Formula & Case & Functional & Remark & Zn 1s binding energy shift in the initial-state approximation, relative to the Zn mean in the pristine film [eV] & Initial-state Zn 1s core-level shift (CLS) from the same atom's binding energy in the pristine structure [eV] \\
\hline
amorphous In-Zn oxide (In:Zn = 1:2) & Zn atom (bonded to 4 O; 2.33 Å from the defect) at an O vacancy with one H 2.6 Å away (charge -1; as H on metal; the missing O was bonded to 2 In and 1 Zn; the metals nearest to the vacant site are Zn at 1.7 Å, In at 1.7 Å, In at 1.9 Å, In at 3.2 Å and Zn at 3.7 Å) & DFT-r2SCAN & not checked against measurements; a learned potential made the glass; metals trap two of the electrons, and in HSE06 such forms are almost never as stable as charge +1; without the cell's charged background, about 0.2 eV higher per unit of positive charge; with the core hole its sign may differ & 0.01 & 0.23 \\
amorphous GaZnO_x (Ga/Zn = 1/2) & Zn atom (bonded to 4 O; 3.68 Å from the defect) at an O vacancy holding one H (charge -1; as H on metal; the missing O was bonded to 1 Ga and 2 Zn; nearest metals Zn at 1.3 Å, Zn at 2.0 Å, Ga at 2.7 Å, Ga at 3.2 Å and Ga at 3.4 Å) & DFT-r2SCAN & not checked against measurements; a learned potential made the glass; metals trap two of the electrons, and in HSE06 such forms are almost never as stable as charge +1; without the cell's charged background, about 0.2 eV higher per unit of positive charge; with the core hole its sign may differ & -0.23 & -0.01 \\